Computed values

N_O near the a-HfO<sub>2</sub>/a-InGaZn<sub>4</sub>O<sub>7</sub> interface, at a depth of 4.0 Å in amorphous InGaZn<sub>4</sub>O<sub>7</sub> from interface 2, with 1 Ga and 2 Zn nearest neighbors by HSE06 (remark: one site in one model; the glass itself may hold the carrier; includes a wider rearrangement of the stack; not converged with the cell's size; an unsure charge correction; this method missed its lab check) → ε(+5/+2) − E<sub>VBM</sub>, a-InGaZn<sub>4</sub>O<sub>7</sub> 1.74 eV, trap level (+5/+2) below E<sub>C</sub> of a-InGaZn<sub>4</sub>O<sub>7</sub> 0.73 eV, ε(+5/+2) − E<sub>VBM</sub>, a-HfO<sub>2</sub> 1.77 eV, trap level (+5/+2) below E<sub>C</sub> of a-HfO<sub>2</sub> 3.78 eV
F interstitial near the amorphous Al<sub>2</sub>O<sub>3</sub>/amorphous InGaZn<sub>4</sub>O<sub>7</sub> interface, located 0.3 Å inside the amorphous Al<sub>2</sub>O<sub>3</sub> layer from interface 1, coordinated by 2 Al at charge +3 and by 1 Al + 1 Zn at charge -1 by r²SCAN (remark: one site in one model; a metastable level in HSE06; the glass itself may hold the carrier; the same calculation in HSE06 missed its lab check) → ε(0/-1) − E<sub>VBM</sub>, a-InGaZn<sub>4</sub>O<sub>7</sub> 0.15 eV